Computed values

Q: What does ωB97M-V//r2SCAN+rVV10 give for the reaction O-H* + PH3 → O-PH2* + H2 on amorphous SiO2 after drying, with exposed, strained Si and a free OH coverage of 1.4 per nm² (slab cell with a surface area of 1.45 nm²) (remark: r2SCAN+rVV10 missed its lab check on barriers; one patch of a glass that a learned potential made; other bonds change too; the slab has a lower form)?
A: The activation barrier from the adsorbed state is 3.31 eV and the saddle-point energy relative to the isolated reactants is 2.76 eV.

Task: estimate the r2SCAN+rVV10 result for the reaction MgCp2 → Mg(C5H5)* + C5H5* (dissociative adsorption) on bare p(2×2) reconstruction of Si(100), dimers buckled (lateral cell area of 1.18 nm²) (remark: this method missed its lab check on barriers).
Answer: activation barrier relative to an intermediate 0.69 eV, energy of the transition state above the separated reactants -1.05 eV and reverse activation energy from an intermediate 0.66 eV